Computed values

Zr3NiO(0 1 0) [#63], terminated by a half layer of O, with Zr beneath | r2SCAN | surface energy: 1.55 J m⁻²
Cu3Au-type PtCu3(1 1 0), terminated by 2 Cu, with PtCu beneath | r2SCAN | work function Φ: 4.62 eV
Ca4GeSe5(1 0 0) [#79], terminated by a half layer of GeSe, with CaSe beneath, from the bulk band edges | HSE06 | valence band maximum below the vacuum level: 5.06 eV
KNaNdNbO5(1 0 0) [#129], terminated by 2 O, with KNaNdNbO beneath | r2SCAN | change in distance of the outermost O atoms from the slab midplane on relaxation: -0.10 Å